{"compound": "TiV4Si3", "space_group": "I4/mcm", "system": "-2.4% biaxial strain in the (001) plane", "method": "PBE", "remark": "doubtful: the average over energy may be far from the value at the Fermi level itself, and can even change the other way", "density of states within about 0.4 eV of the Fermi energy [states/eV per atom]": 0.870}